Simulation summary

[DFT (r2SCAN)] B7ReY3 (space group Cmcm): bulk modulus B0 = 175 GPa
[r2SCAN+rVV10] Mn2O6Te (space group P42/mnm), (110) surface plane: E_surf = 0.8 J/m²